## CoMg30O32Zn in P4/mmm
r2SCAN+U results
mean atoms-in-molecules (AIM) charge on Mg: 1.74 e
mean atoms-in-molecules (AIM) charge on Zn: 1.30 e
mean atoms-in-molecules (AIM) charge on Co: 1.32 e
mean atoms-in-molecules (AIM) charge on O: -1.72 e

## P2Pd7SnTe2 in I4/mmm
r²SCAN results
real part of the dielectric function at 633 nm: -14
imaginary relative permittivity (2nk) at 633 nm: 25

## Ag3Au6Ti in P2_1/m
r²SCAN results
electronic density of states N(EF) with SO coupling: 0.35 per eV per atom

## Br4I2TiTl2 in I4/mmm
r2SCAN+rVV10 results
electron effective mass m*: 2.10 m0